First-principles data

Within AM05, MgAg₂SiTe₄ [I4̄] is found to have a mean atomic volume of 30.7 Å3/atom.
Within GGA-PBEsol, Hf₂Nb₂Al₃ [P6/mmm] is found to have a mean atomic volume of 17.5 Å3/atom.